[DLPNO-CCSD(T)/CBS//B3LYP-D4 plus ωB97M-V/SMD solvation] Si-Si scission by HF(aq) (Si model cluster: SiF3-SiH2SiH3), extra explicit waters: 3, etchant: 1 M, mechanism: associative (remark: this method missed its lab check; B3LYP-D4 and ωB97M-V disagree, so the saddle may be misplaced): Gibbs free energy of activation ΔG‡ at 25 °C for the greatest climb from the reactants or any previously reached minimum = 99.1 kJ mol⁻¹, log10 k (Eyring, per bond, k in s⁻¹, 25 °C, 1 M etchant) = -4.6
[LC-ωPBE-D3(BJ)/SMD//B3LYP-D4] cleavage of the Si–Cl bond in the Si(SiH3)3–Cl cluster model of halogen-etched silicon by HF2⁻ in aqueous solution, extra explicit waters: 3, etchant: 1 M, mechanism: associative (remark: this method missed its lab check): Gibbs free energy of activation ΔG‡ at 25 °C for the greatest climb from the reactants or any previously reached minimum = 29.4 kJ mol⁻¹, log10 k (Eyring, per bond, k in s⁻¹, 25 °C, 1 M etchant) = 7.6
[ωB97M-V/SMD//B3LYP-D4] W–O bond-breaking step in the wet etching of WO3 (modeled by the WO2(OH)-OWO2OH cluster) by CH3COOH(aq), 3 additional explicit water molecules, 1 M etchant, pathway in which the metal first binds the incoming group (remark: this method missed its lab check; the metal has fewer neighbors than in many solids, so may react far more easily than its film; the metal may hold too few waters; ωB97M-V's barriers on metals are below measured ones; forms with a further bridge, which can be much lower, were left out): Gibbs free energy of activation ΔG‡ at 25 °C for the greatest climb from the reactants or any previously reached minimum = 42.4 kJ mol⁻¹, log10 k (Eyring, per bond, k in s⁻¹, 25 °C, 1 M etchant) = 5.4
[r²SCAN-D4/SMD//B3LYP-D4] aqueous-phase scission of the titanium–oxygen bond in Ti(OH)3-OTi(OH)3 (a molecular model for TiO2) by H3PO4, 1 additional explicit water molecule(s), 1 M etchant, pathway starting with coordination of the new group to the metal (remark: this method missed its lab check; rough, as its top isn't a saddle; B3LYP-D4 and ωB97M-V disagree, so the saddle may be misplaced; the metal has fewer neighbors than in many solids, so may react far more easily than its film; the metal may hold too few waters; ωB97M-V's barriers on metals are below measured ones; forms with a further bridge, which can be much lower, were left out): Gibbs free energy of activation ΔG‡ at 25 °C for the greatest climb from the reactants or any previously reached minimum = 47.0 kJ mol⁻¹, log10 k (Eyring, per bond, k in s⁻¹, 25 °C, 1 M etchant) = 4.6